{"formula": "low quartz (SiO2)", "case": "nearest-neighbor As_Si–As_Si pair, charge +1, spin 1/2, about C1 symmetry, nucleus: O with 1 Si at 1.64 Å and 1 As at 1.71 Å, 1.71 Å from the atom with the most spin", "xc": "DFT-HSE06", "remark": "this charge is never the stable one", "¹⁷O Fermi contact term [MHz]": -36.0, "anisotropic ¹⁷O hyperfine coupling constant b (A∥ = a + 2b) [MHz]": -6.93, "¹⁷O C_Q [MHz]": -8.28, "asymmetry parameter of the electric-field-gradient (EFG) tensor": 0.20, "net spin within the atom's Voronoi cell [electrons]": 0.034, "site-projected net spin of s character (PAW sphere) [electrons]": 0.004}
{"formula": "m-HfO2", "case": "Fe_Hf, charge +1, spin 5/2, about C1 symmetry, nucleus: O with 1 Fe at 1.98 Å and 3 Hf at 2.18 to 2.46 Å, 1.98 Å from the atom with the most spin", "xc": "PBEsol on HSE06 geometries", "remark": "not a gapped ground state in this method", "¹⁷O Fermi contact term [MHz]": -3.38, "anisotropic ¹⁷O hyperfine coupling constant b (A∥ = a + 2b) [MHz]": 1.34, "¹⁷O C_Q [MHz]": -3.33, "net spin within the atom's Voronoi cell [electrons]": 0.073}
{"formula": "corundum (Al2O3)", "case": "nearest-neighbor V_O–Ge_Al pair, charge -2, spin 1/2, about C1 symmetry, nucleus: O with 4 Al at 1.84 to 2.19 Å, 3.3 Å from the atom with the most spin", "xc": "DD-PBE0 on HSE06 geometries", "¹⁷O Fermi contact term [MHz]": -42.2, "anisotropic ¹⁷O hyperfine coupling constant b (A∥ = a + 2b) [MHz]": -4.46, "¹⁷O C_Q [MHz]": 2.28, "net spin within the atom's Voronoi cell [electrons]": 0.041}